Simulation summary

At the PBE0-D3(BJ)//ωB97X-D3(BJ) level, the gas-phase dissociative ionization e⁻ + BH2(OtBu) → BH(OtBu)⁺ + H + 2 e⁻ (remark: not checked against measurements) shows a thermodynamic threshold energy at 0 K of 10.09 eV.

At the ωB97M-V//ωB97X-D3(BJ) level, electron-impact cracking of NbBr$_4$ gas to NbBr$_3$⁺ + Br + 2e⁻ (remark: not checked against measurements) shows a thermodynamic threshold energy at 0 K of 11.23 eV.

According to ωB97M-V//ωB97X-D3(BJ), the gas-phase ion-pair formation e⁻ + CuH(acac) → Cu(acac)⁺ + H⁻ + e⁻ (acac: acetylacetonato) (remark: not checked against measurements) has a thermodynamic threshold energy at 0 K of 8.84 eV.

According to PBE0-D3(BJ)//ωB97X-D3(BJ), the electron-impact fragmentation of Ni(CO)(PH$_3$) gas into the anion Ni(CO)⁻ and the cation PH$_3$⁺ (remark: not checked against measurements) has a thermodynamic threshold energy at 0 K of 10.66 eV.

At the ωB97M-V//ωB97X-D3(BJ) level, the ionizing electron–Mo(C$_4$H$_6$)(CO)$_4$ collision producing Mo(C$_4$H$_6$)(CO)$_3$ + CO⁺ + 2e in the gas phase (ligand: butadiene) (remark: not checked against measurements) shows a thermodynamic threshold energy at 0 K of 15.48 eV.

At the CCSD(T)//ωB97X-D3(BJ) level, the reaction Zr(OH)(g) + e⁻ → Zr⁺(g) + OH⁻(g) + e⁻ (remark: not checked against measurements; an atom's spin-orbit lowering may be too small) shows a thermodynamic threshold energy at 0 K of 10.14 eV.

At the r2SCAN-D4//ωB97X-D3(BJ) level, dissociative electron ionisation of an isolated SbI molecule (products: Sb, I⁺, 2 e⁻) (remark: not checked against measurements) shows a thermodynamic threshold energy at 0 K of 12.57 eV.

At the B2GP-PLYP-D3(BJ)//ωB97X-D3(BJ) level, the polar dissociation of an isolated BrF$_2$ molecule to BrF⁺ and F⁻ by electron impact (remark: not checked against measurements) shows a thermodynamic threshold energy at 0 K of 9.51 eV.

According to r2SCAN-D4//ωB97X-D3(BJ), the gas-phase dissociative ionization e⁻ + BH2(tBu) → BH2 + tBu⁺ + 2 e⁻ (remark: not checked against measurements) has a thermodynamic threshold energy at 0 K of 10.47 eV.

At the PBE0-D3(BJ)//ωB97X-D3(BJ) level, the electron-attachment-induced cleavage of vapor-phase SiH$_2$F into neutral SiHF and the atomic hydrogen anion (remark: not checked against measurements) shows a thermodynamic threshold energy at 0 K of 1.97 eV.

At the B2GP-PLYP-D3(BJ)//ωB97X-D3(BJ) level, the gas-phase dissociative ionization e⁻ + InH(OiPr) → In(OiPr)⁺ + H + 2 e⁻ (remark: not checked against measurements) shows a thermodynamic threshold energy at 0 K of 9.00 eV.

According to ωB97M-V//ωB97X-D3(BJ), the gas-phase dissociative electron attachment e⁻ + Se(SiMe3)F → SeF + SiMe3⁻ (remark: not checked against measurements) has a thermodynamic threshold energy at 0 K of 2.47 eV.

At the CCSD(T)//ωB97X-D3(BJ) level, the gas-phase ion-pair formation e⁻ + LiCp → Li⁺ + Cp⁻ + e⁻ (remark: not checked against measurements) shows a thermodynamic threshold energy at 0 K of 7.26 eV.

According to PBE0-D3(BJ)//ωB97X-D3(BJ), the gas-phase DEA reaction ZnCl(NiPr$_2$) + e⁻ → Zn(NiPr$_2$)⁻ + Cl (remark: not checked against measurements) has a thermodynamic threshold energy at 0 K of 3.40 eV.

At the CCSD(T)//ωB97X-D3(BJ) level, the gas-phase dissociative ionization e⁻ + YBr → Y⁺ + Br + 2 e⁻ (remark: not checked against measurements; includes a large, rough spin-orbit shift; a ground state's spin is unsure) shows a thermodynamic threshold energy at 0 K of 10.70 eV.

According to PBE0-D3(BJ)//ωB97X-D3(BJ), the gas-phase electron-impact dissociative ionization CoHCl + e⁻ → H⁺ + CoCl + 2e⁻ (remark: not checked against measurements) has a thermodynamic threshold energy at 0 K of 16.29 eV.

At the B2GP-PLYP-D3(BJ)//ωB97X-D3(BJ) level, the gas-phase dissociative ionization e⁻ + TeCl(NEtMe) → Te(NEtMe) + Cl⁺ + 2 e⁻ (remark: not checked against measurements) shows a thermodynamic threshold energy at 0 K of 15.56 eV.

At the CCSD(T)//ωB97X-D3(BJ) level, the gas-phase dissociative ionization e⁻ + Se(iPr)Cl → Se(iPr) + Cl⁺ + 2 e⁻ (remark: not checked against measurements) shows a thermodynamic threshold energy at 0 K of 15.57 eV.

According to r2SCAN-D4//ωB97X-D3(BJ), the gas-phase ion-pair formation e⁻ + SiF3(OEt) → SiF3⁻ + OEt⁺ (rearranged) + e⁻ (remark: not checked against measurements) has a thermodynamic threshold energy at 0 K of 9.32 eV.

At the B2GP-PLYP-D3(BJ)//ωB97X-D3(BJ) level, the gas-phase dissociative electron attachment e⁻ + SiMe3(NiPr2) → SiMe3 + NiPr2⁻ (remark: not checked against measurements) shows a thermodynamic threshold energy at 0 K of 3.18 eV.

At the PBE0-D3(BJ)//ωB97X-D3(BJ) level, the electron-attachment-induced cleavage of vapor-phase V(O)H$_3$ into neutral V(O)H$_2$ and the atomic hydrogen anion (remark: not checked against measurements) shows a thermodynamic threshold energy at 0 K of 1.37 eV.

At the B2GP-PLYP-D3(BJ)//ωB97X-D3(BJ) level, the gas-phase ion-pair formation e⁻ + MgMeCl → MgCl⁺ + CH3⁻ + e⁻ (remark: not checked against measurements) shows a thermodynamic threshold energy at 0 K of 10.44 eV.

According to PBE0-D3(BJ)//ωB97X-D3(BJ), the gas-phase dissociative electron attachment e⁻ + MgCl(NEt2) → MgCl⁻ + NEt2 (remark: not checked against measurements) has a thermodynamic threshold energy at 0 K of 1.31 eV.

According to PBE0-D3(BJ)//ωB97X-D3(BJ), the electron-attachment-induced cleavage of vapor-phase CuCl(PH$_3$) into neutral Cu(PH$_3$) and the atomic chlorine anion (remark: not checked against measurements) has a thermodynamic threshold energy at 0 K of 1.38 eV.

At the PBE0-D3(BJ)//ωB97X-D3(BJ) level, the polar dissociation of an isolated NbOF$_3$ molecule to NbOF$_2$⁺ and F⁻ by electron impact (remark: not checked against measurements) shows a thermodynamic threshold energy at 0 K of 11.71 eV.

According to PBE0-D3(BJ)//ωB97X-D3(BJ), the gas-phase ion-pair formation e⁻ + GeH3(OSiMe3) → GeH2(OSiMe3)⁺ + H⁻ + e⁻ (remark: not checked against measurements) has a thermodynamic threshold energy at 0 K of 9.82 eV.

At the B2GP-PLYP-D3(BJ)//ωB97X-D3(BJ) level, the gas-phase DEA reaction e⁻ + TiO → Ti⁻ + O (remark: not checked against measurements) shows a thermodynamic threshold energy at 0 K of 6.97 eV.

At the r2SCAN-D4//ωB97X-D3(BJ) level, the gas-phase ion-pair formation e⁻ + Ru(EtCp)Me → RuMe⁺ + EtCp⁻ + e⁻ (remark: not checked against measurements; a ground state's spin is unsure) shows a thermodynamic threshold energy at 0 K of 9.69 eV.

At the CCSD(T)//ωB97X-D3(BJ) level, the polar dissociation of an isolated GaF(OH)$_2$ molecule to GaF(OH)⁺ and OH⁻ by electron impact (remark: not checked against measurements) shows a thermodynamic threshold energy at 0 K of 11.09 eV.

According to r2SCAN-D4//ωB97X-D3(BJ), the gas-phase dissociative ionization e⁻ + MeCN → CN⁺ + CH3 + 2 e⁻ (parent molecule: acetonitrile) has a thermodynamic threshold energy at 0 K of 18.99 eV.

At the r2SCAN-D4//ωB97X-D3(BJ) level, the gas-phase dissociative electron attachment e⁻ + SnCl4(OMe2) → SnCl4⁻ + Me2O (remark: not checked against measurements) shows a thermodynamic threshold energy at 0 K of -2.21 eV.

At the r2SCAN-D4//ωB97X-D3(BJ) level, the gas-phase dissociative electron attachment e⁻ + ZnCl(hfac) → ZnCl⁻ + hfac (hfac: hexafluoroacetylacetonato) (remark: not checked against measurements) shows a thermodynamic threshold energy at 0 K of 2.15 eV.